Computed values

amorphous-state ZrF4, reaction ZrI2* + F* + HI(g) → ZrI3* + HF(g) at a top Zr atom (originally bonded to 6 F), 1.39 nm² cell | rev-vdW-DF2//r2SCAN+rVV10 (remark: not checked against measurements; one site of one small amorphous model) | reaction energy of the ligand uptake step 1.05 eV
α-AlF3(01-12) at its sixfold site, reaction Al(acac)2* + F* + Hacac(g) → Al(acac)3* + HF(g) at a top Al atom (originally bonded to 6 F), 1.92 nm² cell | HSE06-D3(BJ)//r2SCAN+rVV10 (remark: not checked against measurements; a state may be metastable; crowded by its periodic images) | reaction energy of the ligand uptake step 0.68 eV
(110) MgF2, reaction Mg* + en(g) → Mg(en)* (en = ethylenediamine) at a top Mg atom (originally bonded to 5 F), 1.58 nm² cell | rev-vdW-DF2//r2SCAN+rVV10 (remark: not checked against measurements) | reaction energy of the ligand uptake step -2.42 eV
chlorinated m-HfO2(-111), Cl areal density 9.2 × 10¹⁴ cm⁻², reaction Hf* + Cl* + Hacnac(g) → Hf(acnac)* + HCl(g) (acnac = 4-iminopent-2-en-2-olate) at a top Hf atom (originally bonded to 4 O and 3 Cl), 1.31 nm² cell | ωB97M-V//r2SCAN+rVV10 (remark: not checked against measurements; includes the strain of a crowded layer; may include a rearrangement of the surface) | reaction energy of the ligand uptake step -1.31 eV